At the LDA + Landauer transport level, Mn at the Σ5 (001) twist grain boundary in bcc Mo (substituting for Mo, 2.01 solute atoms per nm²) (remark: the same calculation in r2SCAN missed its lab check on pure metals' clean boundaries; what a magnetic solute adds depends strongly on the functional; the functionals differ on the solute's moment; may not be converged; its magnetic state is unsure) shows a RA_↑ of 2.12 fΩ m² and a specific resistance of the spin-down channel of 2.12 fΩ m².
At the r2SCAN + Landauer transport level, the Co-doped Σ9 (114)[1-10] symmetric tilt grain boundary in fcc Ir (replacing Ir, 0.8 solute atoms per nm²) (remark: this method missed its lab check on pure metals' clean boundaries; a lower structure may exist; what a magnetic solute adds depends strongly on the functional; the functionals differ on the solute's moment; may not be converged) shows a RA_↑ of 1.13 fΩ m² and a specific resistance of the spin-down channel of 1.12 fΩ m².
At the PBEsol + Landauer transport level, the Ru-decorated Σ7(321)/[-111] STGB in fcc-Cu (replacing Cu, 4.18 solute atoms per nm²) (remark: the same calculation in r2SCAN missed its lab check on pure metals' clean boundaries; what a magnetic solute adds depends strongly on the functional; the functionals differ on the solute's moment; may not be converged; its magnetic state is unsure) shows a RA_↑ of 1.50 fΩ m² and a specific resistance of the spin-down channel of 1.50 fΩ m².
At the LDA + Landauer transport level, Co substituted on the Si site at the CoSi2 (fluorite) Σ9 (221)[1-10] symmetric tilt boundary (segregant areal density 2.36 nm^-2) (remark: the same calculation in r2SCAN missed its lab check on pure metals' clean boundaries; a lower, rearranged form isn't counted; what a magnetic solute adds depends strongly on the functional; the functionals differ on the solute's moment; may not be converged; its magnetic state is unsure) shows a RA_↑ of 5.30 fΩ m² and a specific resistance of the spin-down channel of 5.30 fΩ m².
At the PBEsol + Landauer transport level, the Mn-doped Σ9 (114)[1-10] symmetric tilt grain boundary in fcc Rh (replacing Rh, 3.26 solute atoms per nm²) (remark: the same calculation in r2SCAN missed its lab check on pure metals' clean boundaries; what a magnetic solute adds depends strongly on the functional; may not be converged) shows a RA_↑ of 1.07 fΩ m² and a specific resistance of the spin-down channel of 1.16 fΩ m².